We ran r²SCAN+rVV10 on the reaction O-[C3H9Si]* + MoCl5 → O-MoCl4* + [C3H9Si]Cl at a full inhibitor layer of (dimethylamino)trimethylsilane (bound by SiMe3(NMe2) + H* → SiC3H9* + C2H7N; 3.4 per nm²) on amorphous TiO2 film surface with an areal OH density of 4.1/nm² (1.46 nm² cell) (remark: a surface atom is drawn up, over an unknown barrier; an unconfirmed saddle; one patch of a glass that a learned potential made; other bonds change too) and found that its Si–Cl distance of the forming or breaking bond in the activated complex is 2.47 Å, its Mo–O distance of the forming or breaking bond in the activated complex is 1.74 Å, its Si–O distance of the forming or breaking bond in the activated complex is 1.94 Å and its Mo–Cl distance of the forming or breaking bond in the activated complex is 2.53 Å.
We ran r²SCAN+rVV10 on the reaction O-[C3H9Si]* + AlCl3 → O-AlCl2* + [C3H9Si]Cl at a full inhibitor layer of (dimethylamino)trimethylsilane (bound by SiMe3(NMe2) + H* → SiC3H9* + C2H7N; 2.8 per nm²) on amorphous SiO2 film surface with an areal OH density of 4.1/nm² (1.45 nm² cell) (remark: one patch of a glass that a learned potential made; the slab has a lower form) and found that its Si–Cl distance of the forming or breaking bond in the activated complex is 2.70 Å, its Al–O distance of the forming or breaking bond in the activated complex is 1.79 Å, its Si–O distance of the forming or breaking bond in the activated complex is 2.44 Å and its Al–Cl distance of the forming or breaking bond in the activated complex is 2.16 Å.
When the reaction O-[C4H12NSi]* + HfCl4 → O-HfCl3* + [C4H12NSi]Cl at a full inhibitor layer of bis(dimethylamino)dimethylsilane (bound by SiMe2(NMe2)2 + H* → SiC4H12N* + C2H7N; 3.1 per nm²) on amorphous Ta2O5 film surface with an areal OH density of 4.7/nm² (1.27 nm² cell) is calculated with r²SCAN+rVV10 (remark: one patch of a glass that a learned potential made; the slab has a lower form), the Si–Cl distance of the forming or breaking bond in the activated complex is 2.18 Å, the Hf–O distance of the forming or breaking bond in the activated complex is 2.09 Å, the Si–O distance of the forming or breaking bond in the activated complex is 1.94 Å and the Hf–Cl distance of the forming or breaking bond in the activated complex is 2.63 Å.